compound & space group & system & method & result \\
\hline
Sc7Te & #63 & - & r2SCAN & electrons per atom (filled shells, Sc 3d) 1.9; band centre from the Fermi level (filled shells, Sc 3d) -0.85 eV; electrons per atom (filled shells, Te 5s) 1.7; band centre from the Fermi level (filled shells, Te 5s) -12.70 eV; electrons per atom (filled shells, Te 5p) 4.6; band centre from the Fermi level (filled shells, Te 5p) -4.52 eV \\
InRh2Ca2 & #71 & - & r2SCAN & interband ε2 (3 eV) 11; interband ε2 (5 eV) 3.6 \\
SnGaZnSc & #47 & - & r2SCAN & field gradient Vzz (Sc) -0.74 ×10²¹ V/m²; field gradient's asymmetry (Sc) 0.64; quadrupole coupling size (Sc) 3.95 MHz; highest NQR line (Sc) 0.809 MHz; field gradient Vzz (Zn) 2.51 ×10²¹ V/m²; field gradient's asymmetry (Zn) 0.10 \\
Hf2Nd2O5S2 & #139 & - & r2SCAN & volume 17.3 Å³/atom \\
Y4SnBiN & Cmcm & 119Sn Mössbauer spectrum & r2SCAN+rVV10 & isomer shift against CaSnO3 or SnO2 (Sn) 1.70 mm/s; quadrupole splitting (Sn) 0.32 mm/s; field gradient Vzz (Sn) -3.90 ×10²¹ V/m²; field gradient's asymmetry (Sn) 0.06 \\
TiNa8As4 & #227 & - & r2SCAN shifted to the HSE06 gap & direct absorption at 589 nm 17 per μm; efficiency of an ideal solar cell 0.5 μm thick by direct absorption 23.6 % \\
Al2Sr2O5 & #46 & - & GW (G0W0 from r2SCAN) & calculated band gap 5.55 eV \\
FeLi5F8 & #65 & - & r2SCAN+U & electron density of states mass 48 m_e; effective density of conduction states at 300 K 8.3e+21 per cm³; distance to the next conduction band of its spin 0.01 eV; hole density of states mass 26 m_e; effective density of valence states at 300 K 3.3e+21 per cm³; distance to the next valence band of its spin 0.16 eV \\